Simulation summary

PBEsol ΔSCF on r2SCAN+rVV10 geometries run on hydroxylated alpha-phase Al2O3 (0001) with 15.3 × 10¹⁴ bridging OH groups per cm², Al atom (in AlBr; bonded to Br, and to 3 O of the surface) of the adsorbed product of the step O-H* + O-AlBr2* → (O)2AlBr* + HBr (earlier: AlBr3 monomer binds at O-H and loses Br as HBr), coverage 0.73 × 10¹⁴ cm⁻² (remark: not checked against measurements; the product may have lower forms) finished: Al 2p3/2 binding energy shift relative to Al bonded to 3 Br in gas-phase AlBr3 = -4.34 eV
HSE06 ΔSCF on r2SCAN+rVV10 geometries run on AlN(0001), with three F for every four top Al atoms, surface Al atom (bonded to 3 N, and to O of the adsorbate; 1.8 Å below the adsorbate-free surface's top heavy atom; one of 2 alike) beside intact adsorbed MoO2Cl2, coverage 1.00 per nm² (remark: its lab check passed, but had no case like this; the slab has an unscreened polarization field; the slab's own field lowers the top's lines by roughly 0.55 eV against the substrate's; a bond of the surface opens) finished: ΔEB(Al 2p3/2) relative to the substrate line = 0.19 eV